Simulation summary

HSE06 on r²SCAN geometries predicts that a Zn atom (bonded to 4 O; to 5 O without the defect; 2.19 Å from the defect) at an O vacancy holding one H (charge +1; as H on metal; the missing O was bonded to 3 In and 1 Zn; nearest metals In at 2.0 Å, In at 2.2 Å, Zn at 2.2 Å, In at 2.7 Å and In at 3.5 Å) in a-InGaZnO (In:Ga:Zn = 5:1:3) (remark: such values missed their lab check; a learned potential made the glass) has a C_Q(⁶⁷Zn) of 27.7 MHz.

binary-encounter-Bethe (BEB) theory on Hartree-Fock orbitals with an ωB97M-V threshold predicts that gaseous BCl2(AsH3) (name: (arsine)dichloroboron) (remark: not checked against measurements) has an electron-impact TICS at 50 eV of 13.1 Å², an electron-impact TICS at 70 eV of 13.4 Å², an electron-impact TICS at 100 eV of 12.7 Å², an electron-impact TICS at 200 eV of 9.57 Å², an electron-impact TICS at 500 eV of 5.39 Å² and an electron-impact TICS at 1000 eV of 3.21 Å².